{"compound": "F₇NiRb₃", "space_group": "P4/mbm", "system": "substitutional S on the F site (6-fold site), 1 out of 28", "method": "DFT-r2SCAN", "lattice parameter a [Å]": 8.011, "lattice parameter c [Å]": 5.891, "mean dopant–neighbour distance over the 6 closest atoms [Å]": 3.215, "relative change in mean atomic volume [%]": 3.034}
{"compound": "Al₅RhZr", "space_group": "P4/mmm", "method": "DFT (LDA)", "mean density of states in a window of roughly ±0.4 eV centred on EF [states/eV per atom]": 0.326}
{"compound": "LaOSn", "system": "thin (100)-oriented layer, ≈10-Å-thick layer with the outermost La substituted by Lu, indices in the ordered crystal's lattice basis", "method": "rev-vdW-DF2", "WF [eV]": 3.4}
{"compound": "HfMo₃Si₈Ti₄", "space_group": "Pmm2", "method": "DFT-PBEsol", "mean density of states in a window of roughly ±0.4 eV centred on EF [states/eV per atom]": 0.563}
{"compound": "L12-ordered Au₃Cu", "system": "substitutional Y on the Au site, 1 out of 24", "method": "vdW-DF3-opt1", "mean density of states in a window of roughly ±0.4 eV centred on EF [states/eV per atom]": 0.322}
{"compound": "Sr3Cu2AgZn3", "space_group": "P-62c", "method": "r²SCAN+D3(BJ)", "mean density of states in a window of roughly ±0.4 eV centred on EF [states/eV per atom]": 0.563}
{"compound": "(1 0 0)-oriented HfO₄W surface", "space_group": "Cmmm", "system": "10.2-Å-thick slab", "method": "DFT-r2SCAN", "avg. NN distance rNN [Å]": 1.966, "geometric slab thickness excluding atomic radii [Å]": 9.478, "min. internuclear distance [Å]": 1.888}
{"compound": "AlC₂GaTa₄", "space_group": "P6̄m2", "system": "substitutional N on the C site, 1 out of 8", "method": "SOGGA", "remark": "doubtful: it includes the strain energy of another functional's geometry", "energy of substitution [eV]": -0.7}
{"compound": "(112̄0)-oriented Co₄Ga₃Zn surface", "space_group": "R3̄m", "system": "10.0-Å-thick slab", "method": "DFT-PBEsol", "avg. NN distance rNN [Å]": 2.415, "geometric slab thickness excluding atomic radii [Å]": 8.363, "min. internuclear distance [Å]": 2.369}
{"compound": "Br₂CdO₂Sn₂", "system": "substitutional N on the O site in a sheet, with 16.7% nitrogen", "method": "HSE12s", "remark": "doubtful", "ionization potential [eV]": 6.2}
{"compound": "Sb2STe2", "system": "neutral S vacancy (6-fold site) in a sheet, 40-atom cell, from the pure elements", "method": "DFT-HSE06", "remark": "doubtful: the cells may differ in a second way, such as a distortion that only some of them made, so their differences needn't come from the stated change", "E_f [eV]": 1.1}
{"compound": "(112̄0)-oriented CaO₆SnTe surface", "space_group": "P312", "system": "5.3-Å-thick slab", "method": "DFT-HSE06", "avg. NN distance rNN [Å]": 1.909, "geometric slab thickness excluding atomic radii [Å]": 4.648, "min. internuclear distance [Å]": 1.806}